Simulation summary

Formula; Space group; System; Functional; Remark; Result
MoHfN₂; #123; -; r²SCAN; -; "N(E) within ~0.2 eV of E_F 0.618 states/eV per atom; average v_F 4.919 10⁵ m/s"
TaNbMo2Co8; P3m1; +2% uniaxial strain along [1-100]; GGA-PBEsol; doubtful; magnetic moment per atom 0.2 μB per atom